[HSE06 ΔSCF on r²SCAN geometries] baddeleyite-type hafnium dioxide, N at an interstitial site neighboring a Ti-on-Hf substitution, charge +3, atom: Ti with 6 O at 1.84 to 2.34 Å and 1 N at 2.29 Å, part of the defect (remark: such values missed their lab check, which had only other elements): ΔE_B(Ti 2p) relative to Ti_Hf (q = 0) = 0.16 eV
[HSE06 ΔSCF on r²SCAN geometries] tetragonal strontium titanium oxide (I4/mcm, No. 140), Os-on-Ti substitution, charge +4, atom: Ti with 6 O at 1.92 to 2.01 Å, 5.5 Å from the defect (remark: such values missed their lab check, which had only other elements): Ti 2p XPS chemical shift relative to the defect-free host = 0.13 eV
[LAK ΔSCF on r²SCAN geometries] amorphous HfO2 between Ti3AlC(001) electrodes, Ti atom (bonded to 1 C at 2.15 Å, 2 O at 2.22 to 2.28 Å and 2 Al at 2.93 to 3.14 Å; bonded to the added O; in the electrode's outer plane) at interstitial O (1.2 Å outside the electrode's outer plane) in a stack (remark: atoms' shifts narrowly missed their lab check; one small model of the interface; includes a wider rearrangement of the stack; the stack's own moments are left out): Ti 2p core-level shift relative to the same atom in the defect-free structure = 0.31 eV
[PBEsol ΔSCF on r²SCAN geometries] wurtzite aluminium nitride (P6_3mc, No. 186), Ti-on-Al substitution neighboring a C-on-N substitution, charge 0, atom: Ti with 1 C at 1.90 Å and 3 N at 1.96 Å, part of the defect (remark: such values missed their lab check, which had only other elements): ΔE_B(Ti 2p) relative to Ti_Al (q = +1) = -1.43 eV
[LAK ΔSCF on r²SCAN geometries] monoclinic ZrO2(010) between TiN(001) electrodes with 5.5 more O per nm², Ti atom (bonded to 5 N at 1.96 to 2.19 Å and 1 Cl at 2.49 Å; bonded to the added Cl; 2.4 Å into the electrode from the electrode's outer plane) at Cl on N's site (in the electrode's outer plane) in a stack (remark: atoms' shifts narrowly missed their lab check; one small model of the interface): Ti 2p core-level shift relative to the same atom in the defect-free structure = -0.27 eV
[PBEsol ΔSCF on r²SCAN geometries] amorphous Al2O3 between TiN(001) electrodes with 5.2 more O per nm², Ti atom (bonded to 5 N at 1.94 to 2.14 Å and 1 O at 2.17 Å; bonded to the added O; 2.2 Å into the electrode from the electrode's other outer plane) at O on N's site (4.3 Å into the electrode from the electrode's outer plane) in a stack (remark: atoms' shifts narrowly missed their lab check; one small model of the interface; the stack has a lower, rebuilt form): Ti 2p core-level shift relative to the same atom in the defect-free structure = 0.09 eV, initial-state term of ΔE_B(Ti 2p) relative to the same atom in the defect-free model = 0.14 eV, final-state term of ΔE_B(Ti 2p) relative to the same atom in the defect-free model = -0.05 eV